## monoclinic GeAs₂O₇ [P2₁/c]
r2SCAN+rVV10 results
volume: 13.1 Å³/atom

## tetragonal TiCoGa₄Al (101) surface [P4/mmm], no spin
r2SCAN+rVV10 results
γ_surf: 1.59 J m⁻²

## cubic AcCoSi [P2₁3]
r2SCAN meta-GGA results
net magnetic moment μ: 0.00 μ_B/atom

## tetragonal Ir₂PtGe₇ (211) surface [I4/mmm]
r2SCAN meta-GGA results
γ_surf: 0.64 J m⁻²

## orthorhombic Ca₂AsN₃ [Cmc2₁]
r2SCAN meta-GGA results
net magnetic moment μ: 0.00 μ_B/atom

## orthorhombic WCoBe [Imma]
r2SCAN meta-GGA results
largest atomic magnetic moment: 1.56 Bohr magnetons
net magnetization: 0.58 T
absolute spin polarisation at the Fermi level: 37 %
energy of the lowest non-ferromagnetic order relative to the ferromagnetic state: 49 meV per magnetic atom

## hexagonal ScPtP [P6₃mc]
r2SCAN meta-GGA results
calculated Eg: 0.00 eV

## NaAgF4 [I4/mcm]
HSE06 hybrid DFT results
calculated Eg: 3.39 eV